Computed values

At the PBE0-D3(BJ)/SMD//B3LYP-D4 with 12 explicit outer waters level, the aqueous-phase ligand exchange between [NbO(C6H5O2)(OH)2(H2O)] and C6H6O2 yielding [Nb(C6H4O2)(C6H5O2)(OH)2(H2O)] + H2O (ligand, in any protonation state: catecholate) (remark: not checked against measurements, and ωB97M-V/SMD's mean absolute error on binding constants is 2.5 log units) shows a log K value for the reaction at 25 °C of 2.6. According to PBE0-D3(BJ)/SMD//B3LYP-D4 with no outer waters, the aqueous complexation of [TiO(H2O)5]²⁺ by C2H6O2 yielding [TiO(C2H6O2)(H2O)3]²⁺ + 2 H2O (ligand, in any protonation state: ethylene glycol) (remark: not checked against measurements, and ωB97M-V/SMD's mean absolute error on binding constants is 9.3 log units) has a log K value for the reaction at 25 °C of 1.1. At the PBE0-D3(BJ)/SMD//B3LYP-D4 with 12 explicit outer waters level, the aqueous conversion of Ru(OH)4(H2O)2, NO3⁻ and H⁺ into Ru(NO3)(OH)3(H2O)2 plus H2O (ligand, in any protonation state: nitrate) (remark: not checked against measurements, and ωB97M-V/SMD's mean absolute error on binding constants is 2.5 log units) shows a log K value for the reaction at 25 °C of 0.4. At the ωB97M-V/C-PCM//B3LYP-D4 with no outer waters level, the reaction [Hf(OH)4(H2O)2] + C4H6O4 ⇌ [Hf(C4H4O4)(OH)2(H2O)2] + 2 H2O in aqueous solution (ligand, in any protonation state: succinate) (remark: not checked against measurements, and ωB97M-V/SMD's mean absolute error on binding constants is 9.3 log units) shows a log K value for the reaction at 25 °C of 6.2. At the ωB97M-V/SMD//B3LYP-D4 with 12 explicit outer waters level, the equilibrium [Sb(OH)4]⁻ + C6H8O7 ⇌ [Sb(C6H4O7)(H2O)2]⁻ + 2 H2O in aqueous solution (ligand, in any protonation state: citrate) (remark: not checked against measurements, and ωB97M-V/SMD's mean absolute error on binding constants is 2.5 log units) shows a log K value for the reaction at 25 °C of 12.3 and a standard reaction Gibbs energy at 25 °C of -70.2 kJ/mol. According to ωB97M-V/SMD//B3LYP-D4 with 12 explicit outer waters, the equilibrium [TeO(C2O4)(OH)3]⁻ + C2H2O4 ⇌ [TeO(C2HO4)2(OH)3]⁻ in aqueous solution (ligand, in any protonation state: oxalate) (remark: not checked against measurements, and ωB97M-V/SMD's mean absolute error on binding constants is 2.5 log units) has a log K value for the reaction at 25 °C of -6.0 and a standard reaction Gibbs energy at 25 °C of 34.4 kJ/mol. At the DLPNO-CCSD(T)/CBS//B3LYP-D4 plus ωB97M-V/SMD solvation with no outer waters level, the aqueous ligand substitution [TaO(OH)4(H2O)]⁻ + C6H6O → [Ta(C6H5O)(OH)5]⁻ + H2O (ligand, in any protonation state: phenolate) (remark: not checked against measurements, and ωB97M-V/SMD's mean absolute error on binding constants is 9.3 log units) shows a log K value for the reaction at 25 °C of -1.5. According to LC-ωPBE-D3(BJ)/SMD//B3LYP-D4 with no outer waters, the aqueous equilibrium [VO2(C2H4O2)(H2O)3]⁺ + C2H4O2 ⇌ [VO2(C2H4O2)2(H2O)2]⁺ + H2O (ligand, in any protonation state: acetate) (remark: not checked against measurements, and ωB97M-V/SMD's mean absolute error on binding constants is 9.3 log units) has a log K value for the reaction at 25 °C of -2.2. According to ωB97M-V/SMD//B3LYP-D4 with no outer waters, the reaction of [TiO(H2O)5]²⁺ with C6H6O in water to give [Ti(C6H5O)(OH)(H2O)4]²⁺ and H2O (ligand, in any protonation state: phenolate) (remark: not checked against measurements, and ωB97M-V/SMD's mean absolute error on binding constants is 9.3 log units) has a log K value for the reaction at 25 °C of -3.4 and a standard reaction Gibbs energy at 25 °C of 19.2 kJ/mol. At the LC-ωPBE-D3(BJ)/SMD//B3LYP-D4 with no outer waters level, the aqueous-phase ligand substitution step [MoO3(C6H4O2)]²⁻ + C6H6O2 ⇄ [MoO2(C6H4O2)2]²⁻ + H2O (ligand, in any protonation state: catecholate) (remark: not checked against measurements, and ωB97M-V/SMD's mean absolute error on binding constants is 9.3 log units) shows a log K value for the reaction at 25 °C of 2.8. At the ωB97M-V/SMD//B3LYP-D4 with 12 explicit outer waters plus a DLPNO-CCSD(T) correction found without them level, the aqueous equilibrium [Pt(OH)4(H2O)2] + NO3⁻ + H⁺ ⇌ [Pt(NO3)(OH)3(H2O)2] + H2O (ligand, in any protonation state: nitrate) (remark: not checked against measurements, and ωB97M-V/SMD's mean absolute error on binding constants is 2.5 log units) shows a log K value for the reaction at 25 °C of 4.4. At the ωB97M-V/SMD//B3LYP-D4 with 12 explicit outer waters level, the aqueous-phase ligand exchange between [Pt(OH)4(H2O)2] and C5H8O2 yielding [Pt(C5H7O2)(OH)3(H2O)2] + H2O (ligand, in any protonation state: acetylacetonate) (remark: not checked against measurements, and ωB97M-V/SMD's mean absolute error on binding constants is 2.5 log units) shows a log K value for the reaction at 25 °C of 8.8 and a standard reaction Gibbs energy at 25 °C of -50.0 kJ/mol.